compound	symmetry	case	functional	valence band maximum below the vacuum level [eV]
Y2FeCrO6	P21/c	(21-1) surface	DFT (r2SCAN)	5.27
Y2O2Te	C2/c	(100) surface	DFT (r2SCAN)	6.20
PdTeI<sub>2</sub> (001) surface	No. 2	-	r2SCAN+rVV10	5.80
InSiO<sub>3</sub> (10-10) surface	No. 162	-	DFT (r2SCAN)	7.88
BaCu<sub>2</sub>Se<sub>2</sub> (210) surface	No. 62	-	DFT (r2SCAN)	4.07
Sr<sub>4</sub>OF<sub>6</sub> (201) surface	No. 137	-	DFT (r2SCAN)	4.58
Ca2AsBr (0001)	R-3m	-	r2SCAN+rVV10	4.55
ZrSn<sub>4</sub>O<sub>10</sub> (112) surface	No. 2	-	DFT (r2SCAN)	7.71